Simulation summary

Crystal	Space group	Case	Functional	Distance from the N atom to its nearest neighbour, Te (charge -1) [Å]
Bi$_{3}$SbTe$_{6}$	R-3m	N interstitial, alloy with ordered site occupancies	r²SCAN+rVV10	2.07